a-GaZnO (Ga:Zn = 5:1), Ga atom (bonded to 4 O at 1.79 to 1.89 Å) (the lower in coupling of 2 such), pristine, quenched model 3; DFT-r2SCAN (remark: such values missed their lab check; a learned potential made the glass); quadrupole coupling C_Q of ⁷¹Ga -25.4 MHz; field-gradient asymmetry η 0.71
a-InGaO (In:Ga = 1:2), Ga atom (bonded to 4 O at 1.84 to 1.90 Å) (the higher in coupling of 2 such), pristine, quenched model 4; HSE06 on r2SCAN geometries (remark: such values missed their lab check; a learned potential made the glass); quadrupole coupling C_Q of ⁷¹Ga 17.8 MHz
amorphous InGaZnO_x (In/Ga/Zn molar ratio 2/3/1), Ga atom (bonded to 4 O; 3.62 Å from the defect) at interstitial H (charge +1; as a hydroxyl; nearest metals Ga at 2.6 Å, Ga at 2.6 Å, In at 2.7 Å, Zn at 2.8 Å and Ga at 2.8 Å); HSE06 on r2SCAN geometries (remark: such values missed their lab check; a learned potential made the glass; includes a lasting rearrangement of the glass); quadrupole coupling C_Q of ⁷¹Ga 21.0 MHz
amorphous In-Ga-Zn oxide (In:Ga:Zn = 1:4:1), Ga atom (bonded to 5 O; 2.87 Å from the defect) at interstitial H (charge -1; as H on metal; nearest metals Zn at 1.8 Å, In at 1.9 Å, Ga at 2.9 Å, Zn at 2.9 Å and In at 3.1 Å); HSE06 on r2SCAN geometries (remark: such values missed their lab check; a learned potential made the glass; usually not the lowest form at this charge); quadrupole coupling C_Q of ⁷¹Ga 22.4 MHz
low-density amorphous InGaZnO4 (5.24 g/cm³), Ga atom (with a share of the trapped electrons; neighbours O at 1.85, 1.93 and 1.98 Å; nearest metal Ga at 2.55 Å; 1.46 Å from the defect) at an O vacancy (charge 0; the missing O was bonded to 2 Ga and 1 Zn; nearest metals Ga at 1.3 Å, Ga at 1.5 Å, Zn at 3.1 Å, Ga at 3.9 Å and In at 3.9 Å); DFT-r2SCAN (remark: such values missed their lab check; a learned potential made the glass); quadrupole coupling C_Q of ⁷¹Ga -26.6 MHz; field-gradient asymmetry η 0.65
amorphous In-Ga oxide (In:Ga = 1:5), Ga atom (bonded to 4 O; 3.75 Å from the defect) at interstitial H (charge -1; as a hydroxyl; nearest metals Ga at 2.5 Å, In at 2.7 Å, Ga at 2.7 Å, Ga at 2.9 Å and Ga at 2.9 Å); HSE06 on r2SCAN geometries (remark: such values missed their lab check; a learned potential made the glass; metals trap two of the electrons, and in HSE06 such forms are almost never as stable as charge +1); quadrupole coupling C_Q of ⁷¹Ga -15.4 MHz
amorphous-phase Ga2O3, Ga atom (bonded to 5 O; 3.14 Å from the defect) at an O vacancy holding two H (charge 0; as two H on metals; the missing O was bonded to 3 Ga; nearest metals Ga at 1.6 Å, Ga at 2.0 Å, Ga at 2.1 Å, Ga at 3.0 Å and Ga at 3.6 Å); LAK on r2SCAN geometries (remark: such values missed their lab check; a learned potential made the glass); quadrupole coupling C_Q of ⁷¹Ga 19.3 MHz
a-GaZnO (Ga:Zn = 2:1), Ga atom (bonded to 4 O; 3.97 Å from the defect) at an O vacancy with two H 3.4 and 5.8 Å away (charge +2; as one H on metal and a hydroxyl; the missing O was bonded to 2 Ga and 1 Zn; the metals nearest to the vacant site are Ga at 1.7 Å, Ga at 2.0 Å, Zn at 2.2 Å, Ga at 3.3 Å and Zn at 3.4 Å); HSE06 on r2SCAN geometries (remark: such values missed their lab check; a learned potential made the glass; includes a lasting rearrangement of the glass); quadrupole coupling C_Q of ⁷¹Ga 18.6 MHz